First-principles data

We ran HSE06 hybrid DFT on Tl3ZnCl5 (space group I4/mcm) and found that its computed least direct gap is 4.06 eV, its computed band gap with spin-orbit coupling is 3.80 eV and its computed least direct gap with spin-orbit coupling is 3.80 eV.
When BaPt₆B₃ (space group P1) is calculated with r2SCAN meta-GGA, the states at the Fermi level is 0.26 per eV per atom.
We ran r²SCAN+U on MgGa₂VO₆ (space group P1) and found that its electron density of states mass is 3.8 m_e, its effective density of conduction states at 300 K is 1.9e+20 per cm³, its distance to the next conduction band of its spin is 0.19 eV, its distance to the conduction bottom of the other spin is 0.76 eV, its hole mass is 7.3 m_e and its hole density of states mass is 9.0 m_e.
We ran r2SCAN meta-GGA on ScAmO₃ (space group Pnma) and found that its effective density of valence states at 300 K is 8e+19 per cm³, its distance to the next valence band of its spin is 0.04 eV and its distance to the valence top of the other spin is 2.15 eV.
We ran r²SCAN+rVV10 on MnSn2SbS5 (space group Cmc21) and found that its log moment slope with log volume is -0.08 and its hydrostatic bulk modulus is 18.7 GPa.
When Sc₆BiSb₃As₂ (space group C2/m) is calculated with r2SCAN meta-GGA, the resistivity times mean free path along worst axis is 56.3 ×10⁻¹⁶ Ω m².
When K₂BaHg₂Se₄ (space group C2/m) is calculated with r²SCAN+rVV10, the electron mass (along b) is 0.16 m_e, the electron mass (at 3° from the normal to the ab plane) is 0.21 m_e and the electron mass (at 3° from a) is 0.34 m_e.
When Gd3WO6(BO3) (space group P63) is calculated with r²SCAN shifted to the HSE06 gap, the refractive index at long wavelengths is 2.04, the electronic permittivity is 4.18, the refractive index at 589 nm is 2.09, the birefringence at long wavelengths is 0.036, the birefringence at 589 nm is 0.041 and the Abbe number is 36.
When YRhO₃ (space group Cmcm) is calculated with r2SCAN meta-GGA, the electrons per atom (filled shells, Y 4d) is 1.2, the band centre from the valence band top (filled shells, Y 4d) is -4.65 eV, the electrons per atom (filled shells, Rh 4d) is 7.3, the band centre from the valence band top (filled shells, Rh 4d) is -2.82 eV, the electrons per atom (filled shells, O 2p) is 4.9 and the band centre from the valence band top (filled shells, O 2p) is -4.27 eV.
When Ca8In2Ga (space group C2/m) is calculated with r2SCAN meta-GGA, the plasma frequency is 1.67 eV, the rms Fermi velocity is 3.62 ×10⁵ m/s, the resistivity times mean free path is 67.6 ×10⁻¹⁶ Ω m², the lowest plasma frequency is 1.11 eV, the highest plasma frequency is 2.17 eV and the resistivity times mean free path along best axis is 41.2 ×10⁻¹⁶ Ω m².
When Mn3Ge5Br16 (space group Cm) is calculated with r²SCAN+U+rVV10, the formation energy is -0.80 eV/atom.
When Cr₃CoNi₁₂ (space group P4/mmm) is calculated with r2SCAN meta-GGA, the magnetisation is 0.92 T and the spin polarisation at Fermi level is -2 %.